Calculated properties

α-cristobalite SiO2(101) with 4.9 single silanols per nm², Co atom (in CHCoO2; bonded to 2 O and C, and to 2 O of the surface) of the adsorbed product of the step O-Co(C5H5)* + HCOOH → O-Co(O2CH)* + CpH (earlier: CoCp2 binds at O-H and loses Cp as CpH), coverage 0.61 per nm² by r2SCAN ΔSCF on r2SCAN+rVV10 geometries (remark: not checked against measurements; the product may have lower forms; about the mean of a spin-split line; functionals disagree widely; less sure for a transition metal in a compound) => initial-state part of the Co 2p3/2 shift (relative to Co bonded to 7 C in gaseous CoCp(CO)2) 0.24 eV
monoclinic ZrO2 (#14), O_i–Nb_Zr, charge 0, spin 1/2, about C1 symmetry, nucleus: Zr with 7 O at 2.06 to 2.30 Å, 3.13 Å from the atom with the most spin by HSE06 (remark: this charge is never the stable one) => atomic spin population (Voronoi partitioning) -0.009 electrons, atomic s spin population ρs (PAW sphere) -0.002 electrons, integrated d spin density inside the atomic PAW sphere -0.006 electrons
Ru(C2H4)Cl3* dissociation into RuCl3* and C2H4* on the Al/Ru-terminated RuAl(110) surface by optB88-vdW//rev-vdW-DF2 (remark: the same calculation in rev-vdW-DF2 missed its lab check; the top lies below the separated reactants or products) => activation energy (Ea) relative to the adsorbed reactant state 0.17 eV
SiF4 on an isolated monolayer of WS2, adsorbed as the whole molecule, 0.72 per square nanometre by r2SCAN+rVV10 => Q_Bader(adsorbate), net -0.03 e, ΔE_vac on adsorption 0.02 eV
aqueous Si-O scission with H3PO4 as the etching species (Si(OH)3-OSi(OSiH3)3 cluster for SiO2), explicit solvation by 3 further H2O, 1 mol dm⁻³ etchant, associative mechanism as an alternative to the lowest route found by PBE0-D3(BJ)/SMD//B3LYP-D4 (remark: this method missed its lab check) => Gibbs free energy barrier at 25 °C (largest rise from the reactants or any preceding minimum) 63.9 kJ/mol
cubic Ru-Ti compound RuTi (#221), Cd diffusion by exchange with a vacancy, Ti-site substitutional–vacancy pair, vacancy also on the Ti site by PBEsol on r2SCAN geometries (remark: not checked against measurements; an upper bound; activation energies built on it missed their lab check) => migration energy for three-dimensional diffusion 2.58 eV, peak energy of the highest impurity–vacancy exchange step, measured from the most strongly bound impurity–vacancy pair 2.33 eV
initial complex formed between NbF5 and CH3CH2OH in the gas phase before protolytic cleavage to Nb(CH3CH2O)F4 and HF, in the singlet electronic state by r2SCAN-D4//ωB97X-D3(BJ) (remark: not checked against measurements) => H(298 K) − ΣH(free reactants, 298 K) -95.7 kJ/mol
hexagonal Ti5Si3 (titanium silicide) (#193), Rh_Ti center, most favorable crystallographically distinct site by PBEsol on r2SCAN geometries (remark: not checked against measurements) => solution energy of Rh relative to bulk Rh and bulk Ti -0.01 eV
rocksalt MgO with 4 Mg replaced by Cd in a supercell of 16 formula units, one stress-free quasi-random supercell, space group: P1, pseudocubic axes: a ≤ b ≤ c, single domain, temperature: 0 K, strain: fixed by LDA (remark: the same calculation in r2SCAN+rVV10 missed its lab check; r2SCAN+rVV10 misses the rise in permittivity seen in real (Be,Mg)O films) => ⟨εs⟩ 14.3, static κ along the a axis 13.9, static dielectric constant along b 14.5, static dielectric constant along c 14.6
Mg-doped zinc-blende ZnS (50% of cations replaced), relaxed lattice parameters and positions (zero stress), one Zn24Mg24S48 SQS, no configurational averaging by r2SCAN (remark: not checked against measurements) => relative energy with respect to the wurtzite phase 5.1 meV per formula unit
C on O's site with added H near the interface of amorphous SiO2 on amorphous InGaZnO4 (model 2), 6.6 Å into the amorphous InGaZnO4 from interface 1 by HISS (remark: one site in one model; a metastable level in HSE06; the glass itself may hold the carrier; a nearby site is lower; a lower state of another sort isn't counted; includes a wider rearrangement of the stack; its depth differs with its charge; the same calculation in HSE06 missed its lab check) => (+3/+2) charge transition level above the a-InGaZnO4 VBM 0.34 eV
the reaction Si2H6* → SiH3SiH2* + H* on Si-terminated tetragonal WSi2(112) precovered with 6.4 Br per nm², 1.24 nm² cell by harmonic transition-state theory on optB88-vdW//rev-vdW-DF2 (remark: the same calculation in rev-vdW-DF2 missed its lab check on clean surfaces' barriers; the layer has a lower arrangement that the search missed; the saddle has no imaginary mode on a rigid slab; the surface itself rearranges; the saddle is mainly another motion than the bond's breaking) => log10(sr) at 300 °C, with sr the reactive sticking coefficient without blocking by the layer -10.3
Si-O bond scission in SiF3-OHf(OH)3 (Hf silicate cluster model) by aqueous F⁻, explicit solvation by 3 further H2O, 1 mol dm⁻³ etchant, associative mechanism as an alternative to the lowest route found by ωB97M-V/C-PCM//B3LYP-D4 (remark: this method missed its lab check; the metal has fewer neighbors than in many solids, so may react far more easily than its film; the metal may hold too few waters; forms with a further bridge, which can be much lower, were left out) => Gibbs free energy barrier at 25 °C (largest rise from the reactants or any preceding minimum) 44.2 kJ/mol
the reaction MoCp(CO)2(NO)* → MoCp(CO)(NO)* + CO* on Mo(321) precovered with 10.8 NH per nm², 1.67 nm² cell by r2SCAN+rVV10//rev-vdW-DF2 (remark: the same calculation in rev-vdW-DF2 missed its lab check on clean surfaces' barriers; the surface itself rearranges; an adsorbed state may be short-lived; it may split as it lands; the saddle has no imaginary mode on a rigid slab; an earlier saddle may be higher; the top lies below the separated reactants or products) => activation energy (Ea) relative to the adsorbed reactant state -0.35 eV
Pt adatom on V(110) by PBEsol => shortest interatomic distance to V at the equilibrium adsorption site (lowest in energy) 2.38 Å, vertical distance above the outermost atom of the clean surface, at the minimum-energy site 1.82 Å, net atomic charge from Bader analysis at the most stable site -0.95 e, adatom local spin magnetic moment, magnitude, by Hirshfeld analysis at the energetically most favourable site 0.00 μ_B
free-standing (-111) slab of monoclinic (P21/c) HfO2 with 6 cation layers, 2 H2O per side, doping 2 Gd_Hf and 1 V_O per 44 Å² cell, dopants far from both faces in the middle layers by r2SCAN+rVV10 (remark: not checked against measurements; sensitive to the arrangement of H) => vacuum-level step change abs(ΔE_vac(doped) − ΔE_vac(undoped)) 0.56 eV